Simulation summary

r2SCAN+rVV10 gives the (101) surface of Ta4Nb5Rh (P4/mmm) (9.6 Å film) a N(E) within ~0.2 eV of E_F of 0.917 states/eV per atom.
r²SCAN gives tetragonal Np2Se5 (P4_2/nmc) a N(E) within ~0.4 eV of E_F of 0.802 states/eV per atom, a DOS spin polarization near E_F of 80.53 % and a maximum site-projected spin moment of 3.542 μB.
v2-sregTM gives an O_N center in tetragonal ThNAt (P4/nmm) (1 out of 8) a theoretical largest spacing between adjacent energy levels near the Fermi level of 2.635 eV and a theoretical E_LUMO − E_HOMO of 0.000 eV.
PET-OMAD-S (machine-learned potential) predicts that a Ru_Ta center in alpha-Ta2C (P-3m1) (1 out of 18) has a substitution energy E_sub of 1.61 eV.
PET-OMat-S (machine-learned potential) gives Hf3Zr3Fe8In2 (Cm) a ΔE_f of -0.18 eV atom⁻¹.
HSE06 predicts that Hf substituting for Ag in Ag2O3 (Fdd2) (1 in 12) has a theoretical largest spacing between adjacent energy levels near the Fermi level of 1.639 eV and a theoretical E_LUMO − E_HOMO of 0.000 eV.
r²SCAN gives the (100) surface of LaRhPF (P4/nmm) (3.9 Å film) (remark: doubtful) a workfunction of 3.64 eV.
r²SCAN predicts that trigonal CoLiRb2Cl6 (P-3m1) (remark: doubtful) has a hole effective mass (harmonic mean over directions) of 4.628 m0.
r²SCAN predicts that a V_Hf⁰ center in hexagonal ordered Hf0.5Zr0.5N (P-6m2) (48 atoms per supercell) has a N(E) within ~0.4 eV of E_F of 0.250 states/eV per atom.
optB88-vdW gives a Ru_Ir center in rhombohedral InIrMg2O6 (R3) (1 out of 4) (remark: not the ground state; doubtful: it includes the strain energy of another functional's geometry) a substitution energy E_sub of -0.84 eV.
optB86b-vdW predicts that tetragonal AlCoGe (P4/nmm) (remark: doubtful: it includes the strain energy of another functional's geometry) has a ΔE_f of -0.34 eV atom⁻¹.
mBEEF gives orthorhombic AgRhLa2Mg4 (Amm2) a N(E) within ~0.4 eV of E_F of 0.590 states/eV per atom.